DFT results

a free-standing (010) film of 2 cation layers cut from polar orthorhombic (Pca21) ZrO2, polar axis c, with 2 H2O taken up on each face per 27 Å² cell / r²SCAN+rVV10 (remark: not checked against measurements) / interlayer separation Δz between cation planes 1 and 2 (plane 1 at the surface, two-face average): 2.323 Å
slab model of the tetragonal Hf0.5Zr0.5O2 (100) surface (P42/nmc, free-standing, 8 cation layers), indexing cell 3.6 × 3.6 × 5.2 Å, alternate-plane Hf/Zr order, substitution per face: 1 NH for O per 37 Å² / r²SCAN+rVV10 (remark: not checked against measurements; the film left that phase as it relaxed, and what it became depends on the search) / interlayer separation Δz between cation planes 1 and 2 (plane 1 at the surface, two-face average): 1.205 Å / interlayer separation Δz between cation planes 2 and 3 (plane 1 at the surface, two-face average): 2.447 Å / interlayer separation Δz between cation planes 3 and 4 (plane 1 at the surface, two-face average): 1.327 Å / interlayer separation Δz between cation planes 4 and 5 (plane 1 at the surface, two-face average): 2.352 Å
slab model of the orthorhombic Pca21 HfO2 (100) surface (free-standing, 6 cation layers), polar direction c, strained +3% along both in-plane directions, no surface passivation / r²SCAN+rVV10 (remark: not checked against measurements; it may have no barrier to the lower form; only metastable) / interlayer separation Δz between cation planes 1 and 2 (plane 1 at the surface, two-face average): 2.724 Å / interlayer separation Δz between cation planes 2 and 3 (plane 1 at the surface, two-face average): 2.578 Å / interlayer separation Δz between cation planes 3 and 4 (plane 1 at the surface, two-face average): 2.598 Å